Computed values

cubic Ni [Fm$\bar{3}$m, no. 225], large single-layer 2D island on the (100) terrace, 0 K equilibrium island shape based on [010]- and [011]-oriented steps, unreconstructed | PBEsol (remark: the same calculation in r2SCAN+rVV10 missed its lab check) | island aspect ratio (maximum width/minimum width) 1.35 | total length of steps along [010], normalized to the island perimeter 6 % | total length of steps along [011], normalized to the island perimeter 94 %
cubic Pt [Fm$\bar{3}$m, no. 225], large single-layer 2D island on the (111) terrace, unreconstructed, Wulff construction at 0 K from the close-packed A (square microfacet) and B (triangular microfacet) steps and the open step along [11$\bar{2}$] | LDA on rescaled PBEsol geometries (remark: the same calculation in r2SCAN+rVV10 missed its lab check) | island aspect ratio (maximum width/minimum width) 1.15 | total A-step length normalized to the island perimeter 31 % | island perimeter fraction L_B/L$_{total}$ of B steps 69 % | total length of open steps running along [11$\bar{2}$], normalised to the island perimeter 0.0 %